With r²SCAN, we obtain for L12 PdCu₃ a net magnetic moment μ of 0.00 Bohr magnetons per atom.

With r²SCAN, we obtain for orthorhombic calcium lanthanum cobalt nitride (CaLaCoN₂) (#62) a largest atom-resolved magnetic moment of 1.56 μ_B, a saturation magnetisation μ_0M_s of 0.00 T and an energetic preference for ferromagnetism over the lowest-lying alternative ordering of -10 meV per magnetic atom.